formula  symmetry  functional  atomic volume [Å³ per atom]
NiCm2SnO6  P21/c, no. 14  r2SCAN+U  12.5